Calculated properties

PBEsol gives a neutral vacancy on the Sn sublattice (VSn) in Sn₂CoY₆ (P31m, No. 157) (supercell size: 27 atoms, reference: pure elements) an E_f of 3.14 eV. HSE06 gives MoW₂TaN₄ (P6̄m2, No. 187) (remark: doubtful: it includes the strain energy of another functional's geometry) a formation energy of -0.45 eV atom⁻¹. PBEsol predicts that γ-WAg₂O₄ has a formation energy of -1.20 eV atom⁻¹. Measurements on WAg2O4 (phase not stated) find a formation enthalpy of -221.2 kcal/mol, or -1.37 eV/atom (298 K). r2SCAN predicts that Ru replacing Ga (RuGa) in zinc-blende GaAs (1/16 substitution) has an a of 5.662 Å, a mean distance between the dopant and its 4 nearest neighbours of 2.379 Å and a relative change in mean atomic volume of -0.318 %. HSE06 predicts that a neutral Rh interstitial in YRhBC (P4/nmm) (32-atom cell) has an electronic DOS in a window of about ±0.4 eV centered on the Fermi energy of 0.332 states/eV per atom. MS0 predicts that NpO₂F₂ (R3̄m, No. 166) has a highest spin moment of any atom of 1.068 μ_B. M06-2X predicts that a B substitutional on Cu in copper metasilicate (CuSiO3) (Pmma, no. 51) (substituted fraction x = 1/8) (remark: not the ground state) has a net spin magnetisation per cell of 6 μ_B and a highest spin moment of any atom of 0.847 μ_B. PBEsol gives MoO3 (P4/nmm) an elastic tensor component C44 of 45.75 GPa, a Poisson's ratio νH in the Hill approximation of 0.238, a polycrystalline longitudinal elastic wave velocity vl of 7.231 km s⁻¹, a polycrystalline transverse sound velocity of 4.240 km s⁻¹ and a Debye temperature from elastic constants of 580.6 K. Experimentally, MoO3 (Pnma) has a Debye temperature of 340 K (calorimetric, specific heat). GAM predicts that Au substituting for Mg in MgBeSi2P4 (I-4) (1 in 4) has a computed largest eigenvalue gap in the neighborhood of the Fermi level of 1.311 eV and a computed energy separation between the highest filled and lowest empty states of 0.000 eV. HSE06 gives InRhZrMg (F4̄3m, No. 216) a computed lowest direct band-gap energy E_dir of 1.589 eV and a mh* (harmonic average over directions) of 0.707 m0. TASK predicts that Th₂PAsO (P2/m, No. 10) has a computed VBM–CBM gap of 0.22 eV. PBEsol predicts that neutral antisite Zn on the Pt sublattice (ZnPt) in Zn₅PtY₂ (P2₁/m, No. 11) (supercell size: 32 atoms, reference: pure elements) has an E_f of 1.33 eV. r2SCAN gives a neutral N interstitial (Nᵢ) in TlPt₅P (P4/mmm, No. 123) (supercell size: 28 atoms, reference: pure elements) an E_f of 2.77 eV. HSEsol gives the ordered BeHg₀.₅Zn₀.₅S₂ (010) surface (Cm, No. 8) (t_film = 5.5 Å) a conduction band minimum below the vacuum level of 3.53 eV. HSE06 predicts that a neutral vacancy on the Ge sublattice (VGe) (next to 1 C) in Ge₃Si₈C (Cm, No. 8) (supercell size: 36 atoms, reference: pure elements) (remark: doubtful: it includes the strain energy of another functional's geometry) has an E_f of 1.52 eV. r²SCAN+SOC gives the Sc₃La₂ (112̄0) surface (R3̄m, No. 166) (t_film = 6.8 Å) an electronic DOS in a window of about ±0.2 eV centered on the Fermi energy of 1.463 states/eV per atom. HSE03 gives the (101) surface of La2Sb (P4/nmm) (16.4 Å film) a computed VBM–CBM gap of 0.00 eV. In experiments on bulk La2Sb (I4/mmm), the band gap is 0 eV (a metal, no gap). SCAN predicts that Co₆NiTi (Fm3̄m, No. 225) (remark: doubtful: it includes the strain energy of another functional's geometry) has an E_mix (ref. TiCo₃ and NiCo₃, both Pm3̄m) of 51.44 meV per atom. r2SCAN predicts that a neutral vacancy on the Rh sublattice (VRh) (8-fold site) in Al₄NiRh₂Ru (P4mm, No. 99) (simulation box of 32 atoms) has an electronic DOS in a window of about ±0.4 eV centered on the Fermi energy of 0.333 states/eV per atom. r2SCAN predicts that a neutral vacancy on the In sublattice (VIn) (site 2 of 3) in Bi₃In₄ (R3̄, No. 148) (28-atom supercell, In-rich conditions) has an E_f of -0.01 eV. HSE06 predicts that Cd replacing Al (CdAl) (site 2 of 2) in Al₃NiTi₁₂ (P4/mmm, No. 123) (1/6 substitution) has an energy of substitution of 1.32 eV. PBEsol predicts that a neutral O interstitial (Oᵢ) in TaC (P6₃/mmc, No. 194) (36-atom supercell, Ta-rich conditions) has an E_f of -0.15 eV. MS-PBEl predicts that Bi replacing Si (Bi_Si) (site 1 of 3) in Ni₂VSi₃ (P4̄m2, No. 115) (x_Bi = 8.33%) (remark: doubtful) has a net spin magnetisation per cell of 4.49 μ_B and a highest spin moment of any atom of 1.052 μ_B. r2SCAN gives the (11-20) surface of LaAuSi (P-6m2) (8.6 Å film) a mean nearest-neighbour (NN) spacing of 2.681 Å, a film thickness (nucleus to nucleus) of 6.503 Å and a smallest interatomic separation of 2.463 Å. SCAN+rVV10 predicts that Bi replacing Te (BiTe) in SnTeS₄ (Pmn2₁, No. 31) (1/4 substitution) has an energy of substitution of -0.02 eV. LDA predicts that the (101) surface of L10 VIr (P4/mmm) (17.4 Å film) (remark: doubtful: it includes the strain energy of another functional's geometry) has a γ_surf of 2.79 J/m². r²SCAN+SOC predicts that the Sn₃RuSr (100) surface (I4mm, No. 107) (t_film = 9.6 Å) has an electronic DOS in a window of about ±0.2 eV centered on the Fermi energy of 0.655 states/eV per atom. PBEsol predicts that a neutral C interstitial in CaNi2 (P63/mmc) (36-atom cell) has a largest atomic shift in the host crystal of 0.292 Å. TM predicts that SnPd₄Y₂ (R3̄m, No. 166) has an electronic DOS in a window of about ±0.2 eV centered on the Fermi energy of 0.465 states/eV per atom. LDA predicts that a neutral vacancy on the Si sublattice (VSi) (next to 3 C) in Si₄C₃Ge (Pmc2₁, No. 26) (supercell size: 32 atoms, reference: pure elements) (remark: doubtful: it includes the strain energy of another functional's geometry) has an E_f of 3.76 eV. r2SCAN predicts that the (11-20) surface of InAlPSb (R3m) (10.5 Å film) has an IP of 4.91 eV. HSE06 predicts that the Hg₂CdS₃ (100) surface (I4̄m2, No. 119) (t_film = 8.3 Å) has a conduction band minimum below the vacuum level of 4.46 eV.